Computed values

rhombohedral ScIn2Al2N5 (R3m), R3m ordering, 40% unlike pairs / HSE / calculated electronic band gap: 2.3 eV